Simulation summary

Q: What does CCSD(T)//ωB97X-D3(BJ) give for the gas-phase dissociation CuFCl → CuCl + F (remark: not checked against measurements)?
A: The bond dissociation energy D_0 is 3.35 eV.

Task: estimate the PBE0-D3(BJ)//ωB97X-D3(BJ) result for vapor-phase Ti(SH)₃ splitting into neutral Ti(SH)₂ and SH fragments (remark: not checked against measurements).
Answer: bond dissociation energy D_0 3.36 eV

Task: estimate the B2GP-PLYP-D3(BJ)//ωB97X-D3(BJ) result for the splitting of a free NbF₅(OH₂) molecule into neutral NbF₄(OH₂) and F fragments (remark: not checked against measurements).
Answer: bond dissociation energy D_0 5.39 eV

Task: estimate the CCSD(T)//ωB97X-D3(BJ) result for the gas-phase dissociation AsHMe2 → AsMe2 + H (remark: not checked against measurements).
Answer: bond dissociation energy D_0 3.06 eV